compound & space group & case & theory & remark & result \\
\hline
Mg substituting for one Si atom at a depth of 1.9 Å in Si-terminated TaSi₂(101̄2) & - & - & r²SCAN+rVV10 on rescaled rev-vdW-DF2 geometries & the same calculation in rev-vdW-DF2 missed its lab check on pure metals & energy to replace one silicon atom with magnesium using the elemental solids as reservoirs 2.08 eV; segregation energy relative to the equivalent site 4.2 Å below the surface (negative if this site is favored) 0.48 eV \\
CH₃F adsorbed at the bare (0001) face of α-Al₂O₃ & - & 0.73 intact molecules per nm² & r²SCAN+rVV10 & - & shortest adsorbate–surface F–Al distance 1.89 Å; largest change in d(C–F) from the free to the adsorbed molecule 0.075 Å; largest change in d(C–H) from the free to the adsorbed molecule -0.006 Å \\
CH₃CH(ads) → CH₃(ads) + CH(ads) on Ir(211) & - & - & RPBE//rev-vdW-DF2 & not checked against measurements & reaction energy at infinite separation of the adsorbed species -0.16 eV \\
quartz (SiO₂) & P3₂21, no. 154 & iron at an interstitial site, charge +2, spin 2, about C1 symmetry, nucleus: Si with 4 O at 1.60 to 1.68 Å, 3.6 Å from the atom with the most spin & DFT-HSE06 & the isotropic part lacks core polarization & isotropic part of the ²⁹Si hyperfine tensor -1.20 MHz; axial component b of the ²⁹Si hyperfine tensor (A∥ = a + 2b) -0.37 MHz \\
H-passivated Si(001)-(2×1) & - & reaction Si2H6(g) + H* → Si2H5* + H2(g) (exchange with a surface group; the molecule's Si atom gives one of its own H atoms to the leaving group, and takes the surface's) at a surface Si atom, 2.36 nm² surface cell & HSE06-D3(BJ)//r²SCAN+rVV10 & not checked against measurements & activation barrier relative to the adsorbed state 2.25 eV; transition state energy with respect to the isolated reactants 1.72 eV; reverse activation barrier measured from the adsorbed final state 2.28 eV; energetic span of the reaction path, desorption included (largest rise from any state to a later one) 2.25 eV \\
e + FCN → F + CN+ + 2e (dissociative ionization, gas phase) & - & parent molecule: cyanogen fluoride & r²SCAN-D4//ωB97X-D3(BJ) & - & thermochemical threshold Eth(0 K) 19.20 eV \\
Sc,Ta-codoped polar orthorhombic HfO₂ (Pca2₁) with 12.5% Sc and 12.5% Ta on the cation sites & - & zero external stress, single Hf₂₄Sc₄Ta₄O₆₄ SQS cell, concerted ferroelectric switching by O migration across the cation layers via Pbcm & r²SCAN+rVV10 & - & average anion displacement relative to the cations 0.686 Å; average dynamical charge per anion along the switching path -2.03 e \\
amorphous indium gallium oxide with an atomic In:Ga ratio of 3:1 & - & O atom (bonded to 4 In; 3.30 Å from the defect) at an O vacancy holding two H (charge +2; as one H on metal and a hydroxyl; the missing O was bonded to 2 In and 2 Ga; nearest metals Ga at 2.0 Å, In at 2.2 Å, Ga at 2.2 Å, In at 2.7 Å and Ga at 3.4 Å) & LAK on r²SCAN geometries & such values missed their lab check; a learned potential made the glass & ¹⁷O QCC (C_Q) 1.79 MHz \\